Calculations on orthorhombic Ba₅Eu (#65) with DFT-r2SCAN yield a ρλ along the worst axis of 90.8 ×10⁻¹⁶ Ω m² and a current spin polarization of -13 %.